{"compound": "an O vacancy near the interface of orthorhombic Hf0.5Zr0.5O2(100) on amorphous Al2O3", "system": "2.1 Å into the orthorhombic Hf0.5Zr0.5O2 from interface 2, at a site bonded to 1 Hf + 2 Zr", "method": "TASK", "remark": "one site in one model; a metastable level in HSE06; the same calculation in HSE06 missed its lab check", "Fermi energy, from the orthorhombic Hf0.5Zr0.5O2 VBM, at which charge states 0 and -1 are equally stable [eV]": 4.75, "Fermi energy, from the orthorhombic Hf0.5Zr0.5O2 VBM, at which charge states -1 and -2 are equally stable [eV]": 4.72}